First-principles data

According to DFT (r2SCAN), a Zn atom (neighbours O at 1.93, 1.94 and 2.04 Å; H at 1.59 Å; nearest metal Zn at 2.64 Å; 1.59 Å from the defect) at an O vacancy holding two H (charge 0; as two H on metals; the missing O was bonded to 2 In and 2 Zn; nearest metals Zn at 1.9 Å, Zn at 2.3 Å, In at 2.4 Å, In at 2.6 Å and Zn at 2.7 Å) in amorphous indium zinc oxide with an atomic In:Zn ratio of 1:3 (remark: such values missed their lab check; a learned potential made the glass; includes a lasting rearrangement of the glass) has a quadrupole coupling C_Q of ⁶⁷Zn of 17.9 MHz and a field-gradient asymmetry η of 0.78.
At the DFT (r2SCAN) level, a Zn atom (bonded to 4 O; 3.31 Å from the defect) at interstitial H (charge -1; as a hydroxyl; nearest metals Zn at 2.3 Å, Zn at 2.6 Å, In at 2.9 Å, In at 3.0 Å and In at 3.3 Å) in InGaZnO4 (amorphous, low density, 5.24 g/cm³) (remark: such values missed their lab check; a learned potential made the glass; metals trap two of the electrons, and in HSE06 such forms are almost never as stable as charge +1) shows a quadrupole coupling C_Q of ⁶⁷Zn of -10.0 MHz and a field-gradient asymmetry η of 0.85.
At the LAK on r²SCAN geometries level, a Zn atom (neighbours O at 1.94, 1.99 and 2.01 Å; H at 1.67 Å; nearest metal Zn at 2.76 Å; 1.67 Å from the defect) at interstitial H (charge -1; as H on metal; nearest metals Zn at 1.7 Å, Zn at 1.7 Å, In at 2.8 Å, Ga at 3.0 Å and Zn at 3.4 Å) in amorphous phase of In-Ga-Zn-O with 1:1:4 cation stoichiometry (remark: such values missed their lab check; a learned potential made the glass; usually not the lowest form at this charge; the sign means little, as η is near 1) shows a quadrupole coupling C_Q of ⁶⁷Zn of 10.1 MHz and a field-gradient asymmetry η of 0.93.